DFT results

LaNbO4 (space group I41/amd), (100) surface | r²SCAN+rVV10 | surface energy 0.67 J/m²
Sn3SiO5 (space group P21) | DFT (r2SCAN) | density 5.40 g/cm³ | energy above competing phases 91 meV/atom | cohesive energy 5.03 eV/atom
Ba31CaTi7SiN32 (space group #1) | HSEsol | calculated band gap 1.69 eV
IrPt5ZnAl (space group P4/mmm) | DFT (r2SCAN) | net magnetic moment 0.00 μB per atom
Mg2CdS3 (space group Cmc21) | DFT (r2SCAN) | density 3.02 g/cm³ | energy above competing phases 15 meV/atom | cohesive energy 3.60 eV/atom
BaNi4O8 (space group R-3m) | r²SCAN+U | volume 13.7 Å³ per atom
K2NbSe2 (space group #160) | r²SCAN+rVV10 | volume 28.0 Å³ per atom
Ca5EuMn2N6 (space group Pm) | DFT (r2SCAN) | density 4.02 g/cm³ | energy above competing phases 20 meV/atom | cohesive energy 4.44 eV/atom | states at Fermi level 0.26 per eV per atom
Zn3BeTe4 (space group #215) | r²SCAN+rVV10 (remark: no self-trapped carrier was found) | hole self-trapping energy 0.00 eV
BiB2AsO6 (space group P1) | DD-r²SCANH with spin-orbit coupling | excess of the least direct gap over the band gap by DD-r2SCANH 0.06 eV
L12 Pd3Pb, (2 1 1) surface plane | DFT (r2SCAN) | surface energy 1.29 J/m²
SrNb8O14 (space group #55) | DD-r²SCANH with spin-orbit coupling | excess of the least direct gap over the band gap by DD-r2SCANH 0.01 eV